Calculated properties

crystal & system & functional & remark & result \\
\hline
surface step MoBr4* + B* → MoBr3* + BBr* on the (110) face of molybdenum & - & harmonic transition-state theory on optB88-vdW//rev-vdW-DF2 & the same calculation in rev-vdW-DF2 missed its lab check on barriers; only an estimate, as no saddle converged; a reactant or product has no intact minimum; further bonds break past the saddle & log10 of the forward rate constant in s⁻¹ (200 °C, per site at unit coverages) 3.2; log10 of the forward rate constant in s⁻¹ (300 °C, per site at unit coverages) 4.8; log10 of the forward rate constant in s⁻¹ (400 °C, per site at unit coverages) 6.0 \\
reaction Ru(cod)(CO)3* + O* → Ru(cyclo[CCH2CH2CHCHCH2CH2CH])(CO)3* + OH* on Ru(0001) & cod: 1,5-cyclooctadiene & harmonic transition-state theory on RPBE//rev-vdW-DF2 & a ligand is bound by another atom than usual; only an estimate, as no saddle converged & log10 of the forward rate constant in s⁻¹ (200 °C, per site at unit coverages) -6.8; log10 of the forward rate constant in s⁻¹ (300 °C, per site at unit coverages) -3.0; log10 of the forward rate constant in s⁻¹ (400 °C, per site at unit coverages) -0.4; log10 of the backward rate constant in s⁻¹ (300 °C, per site at unit coverages) 0.9 \\
elementary step SiHOC(CF3)(CHC(CF3)(O))* → SiOC(CF3)(CHC(CF3)(O))* + H* over the Ir(211) slab & - & harmonic transition-state theory on rev-vdW-DF2 & this method missed its lab check on barriers; the saddle has no imaginary mode on a rigid slab; the saddle is mainly another motion than the bond's breaking & log10 of the forward rate constant in s⁻¹ (200 °C) 12.4; log10 of the forward rate constant in s⁻¹ (300 °C) 12.4; log10 of the forward rate constant in s⁻¹ (400 °C) 12.4; log10 of the backward rate constant in s⁻¹ (300 °C, per site at unit coverages) 2.6 \\
*Mo(NH)Cl2 → *Mo(HCl)NCl on β-Mo2N(001) (Mo/N termination) & - & harmonic transition-state theory on optB88-vdW//rev-vdW-DF2 & the same calculation in rev-vdW-DF2 missed its lab check on barriers; only an estimate, as no saddle converged & log10 of the forward rate constant in s⁻¹ (200 °C) -8.0; log10 of the forward rate constant in s⁻¹ (300 °C) -4.3; log10 of the forward rate constant in s⁻¹ (400 °C) -1.7; log10 of the backward rate constant in s⁻¹ (300 °C) 10.1 \\
the reaction HN(CH3)2* → N(CH3)2* + H* on Ni/Si-terminated NiSi(111) & - & harmonic transition-state theory on optB88-vdW//rev-vdW-DF2 & the same calculation in rev-vdW-DF2 missed its lab check on barriers & log10 of the forward rate constant in s⁻¹ (200 °C) 6.5; log10 of the forward rate constant in s⁻¹ (300 °C) 7.7; log10 of the forward rate constant in s⁻¹ (400 °C) 8.5; log10 of the backward rate constant in s⁻¹ (300 °C, per site at unit coverages) 2.2; log10 of the reaction probability per collision from the gas (300 °C) 0.0 \\
reaction AlH3(N(CH3)3)* → AlH2(N(CH3)3)* + H* on Al/Ni-terminated NiAl(110) precovered with 8.5 CO per nm² & 0.94 nm² surface supercell & harmonic transition-state theory on optB88-vdW//rev-vdW-DF2 & the same calculation in rev-vdW-DF2 missed its lab check on clean surfaces' barriers; the saddle has no imaginary mode on a rigid slab; the layer rearranges into a higher form than its reference, and a lower one may exist; may be too fast, as any rise to the separated fragments isn't counted & log10 of the forward rate constant in s⁻¹ (200 °C) 10.4; log10 of the forward rate constant in s⁻¹ (300 °C) 10.7; log10 of the forward rate constant in s⁻¹ (400 °C) 10.9; log10 of the reaction probability per collision from the gas (300 °C, if the layer doesn't block it) -1.0 \\
the reaction Al(CH3)3Cl* + Cu* → Al(CH3)2Cl* + Cu(CH3)* on Cu(111) & - & harmonic transition-state theory on rev-vdW-DF2 & this method missed its lab check on barriers; the saddle is only one stage's, and another may be higher; DFT didn't follow the whole path & log10 of the forward rate constant in s⁻¹ (200 °C, per site at unit coverages) 11.9; log10 of the forward rate constant in s⁻¹ (300 °C, per site at unit coverages) 11.9; log10 of the forward rate constant in s⁻¹ (400 °C, per site at unit coverages) 12.0 \\
the reaction Al(CH3)3* → Al(CH3)2* + CH3* on Al-terminated Al3Ti(110) & - & harmonic transition-state theory on rev-vdW-DF2 & this method missed its lab check on barriers; no saddle, as the path falls straight to the products; further bonds break past the saddle & log10 of the forward rate constant in s⁻¹ (200 °C) 13.0; log10 of the forward rate constant in s⁻¹ (300 °C) 13.1; log10 of the forward rate constant in s⁻¹ (400 °C) 13.1; log10 of the backward rate constant in s⁻¹ (300 °C, per site at unit coverages) 10.6; log10 of the reaction probability per collision from the gas (300 °C) 0.0 \\